formula & symmetry & system & method & result \\
\hline
(10$\bar{1}$2) FeO$_6$PtSb surface & P$\bar{3}$1c & outermost layer 2 O, subsurface 2 O and PtSb, from the bulk band edges & r2SCAN+U & E$_{vac}$ − E$_{CBM}$ 5.51 eV \\
B$_2$CaLi$_4$O$_6$ & Pnnm & B vacancy defect, growth conditions giving the lowest defect formation energy & r2SCAN with HSE06 band edges & formation energy at the VBM for charge state +2 0.42 eV; formation energy at the VBM for charge state +1 0.93 eV; formation energy at the VBM for charge state 0 3.21 eV; formation energy at the VBM for charge state -1 6.04 eV; formation energy at the VBM for charge state -2 9.55 eV; formation energy at the VBM for charge state -3 13.29 eV \\
(100) OsV surface & Pm$\bar{3}$m & outermost layer half a layer of V, subsurface Os & DFT-r2SCAN & outward displacement of the outermost V atoms relative to the slab centre -0.19 Å \\
Al$_7$N$_8$Y & Cm & interstitial N, growth conditions giving the lowest defect formation energy & r2SCAN with HSE06 band edges & E$_{form}$ (E$_F$ at midgap) 3.86 eV \\